Compound; Space group; System; Method; Remark; Result
BaAu2P4; Fddd; (100) surface, 4.9 Å film; HSE06; -; computed smallest direct gap 0.679 eV
tetragonal SnMgCs2Te4; I-42m; -; N12-SX; -; "computed smallest direct gap 2.310 eV; hole effective mass (harmonic mean over directions) 0.591 m0"
InAlSbAs; P3m1; (11-20) surface, 8.6 Å film; HISS; -; computed smallest direct gap 2.041 eV
monoclinic CdK2SbH; P2_1/m; (010) slab, 9.6 Å thick; PBEsol; -; computed smallest direct gap 1.440 eV
tetragonal Bi2Pt2HfMg; I-42d; (110) slab, 9.1 Å thick; HSE06; doubtful; computed smallest direct gap 0.242 eV
beta-sodium gallate; -; (010) slab, 10.8 Å thick; HSE03; -; computed smallest direct gap 3.764 eV
La2Si2O7; C2/m; -; r2SCAN+D4; -; computed smallest direct gap 5.183 eV
orthorhombic ordered GaSe0.5S0.5; Imm2; 2D form, 2-layer stack; r2SCAN+D3(BJ); -; computed smallest direct gap 2.274 eV
orthorhombic Hg2CdS2Se; Cmc2_1; (010) slab, 10.9 Å thick; HSE06; -; computed smallest direct gap 1.486 eV
cubic zinc polonide (ZnPo); F-43m; (110) slab, 15.5 Å thick; PBEsol; -; computed smallest direct gap 0.487 eV
monoclinic RuSbAs; P2_1/c; (010) slab, 12.8 Å thick; PBEsol; doubtful: the gap is so narrow that the bands may be crossed or inverted; computed smallest direct gap 0.149 eV
orthorhombic CuLuO3; Pnma; (100) slab, 12.2 Å thick; HSE06; -; computed smallest direct gap 1.812 eV